We ran rev-vdW-DF2//r2SCAN+rVV10 on the reaction O-Mn(iPr-amd)* + H2O + H2O → O-Mn(OH)* + HiPr-amd + H2O (co-reactant's ligand exchange; following O-H* + Mn(iPr-amd)2 → O-Mn(iPr-amd)* + HiPr-amd; the grafted Mn is bonded to one O and one OH of the surface; iPr-amd = N,N'-diisopropylacetamidinato) on silanol-terminated SiO2(101) in the α-cristobalite structure, α_OH = 4.9 OH/nm² (single silanols only) (1.63 nm² cell) (remark: r2SCAN+rVV10 missed its lab check on barriers; a barrierless path may exist; a lower path may exist) and found that its activation barrier relative to the adsorbed state is 0.44 eV, its E_TS relative to separated reactants is -0.69 eV, its reverse barrier from the adsorbed products is 0.64 eV and its ΔE‡_overall, largest rise from any state to a subsequent one, desorption step included is 1.92 eV.
We ran rev-vdW-DF2 on a 3-layer stack of α-In2Se3-type In2S3 (fourfold side down) in AbBcA BaAcB AbBcA stacking (sites lettered from the bottom, anions in capitals) (remark: not checked against measurements; rough, as the gap is nearly or fully closed; this method probably binds layers somewhat too strongly) and found that its interlayer adhesion energy per interface is 17.45 meV/Å².
When a Ga atom (bonded to 4 O at 1.81 to 1.92 Å) in amorphous ternary oxide containing indium and gallium in a mole ratio of 1 to 5 (defect-free, quenched sample 7) is calculated with DFT-r2SCAN (remark: such values missed their lab check; a learned potential made the glass), the NQCC C_Q for Ga-71 is 17.5 MHz and the asymmetry η_Q of the quadrupole coupling tensor is 0.83.
When an ordered monolayer of the phosphonic acid C8H19O3P (R-PO(OH)2 → RPO3H* + ½ H2, R = octyl) on Rh(111) (clean surface) (4.6 molecules per nm², 2 per cell) is calculated with r2SCAN+rVV10 on rev-vdW-DF2 geometries (remark: this kind of calculation missed its lab check; such changes were mostly too negative), the WF shift vs. uncoated substrate is -1.48 eV.